DFT results

Task: estimate the Boltzmann transport at a constant relaxation time (r²SCAN's bands fitted to HSE06's, with spin-orbit coupling) result for Ba3 Bi4 (Fdd2) (temperature: 600, bands: hse06, doping: 20).
Answer: thermopower at 600 K for electron doping of 10²⁰ cm⁻³ within the constant scattering time approximation -141 μV K⁻¹, electron conductivity effective mass m*c (n = 10²⁰ cm⁻³, T = 600 K) 0.52 m_0, Nv*K* for electrons (n = 10²⁰ cm⁻³, T = 600 K) 1.3, maximum n-type power factor at 600 K (τ = 10 fs) 16.4 μW/(cm K²), maximum n-type power factor along the best axis at 600 K (τ = 10 fs) 19.1 μW/(cm K²) and n-type PF_best/PF_worst at 600 K and the optimal doping for the best axis 1.6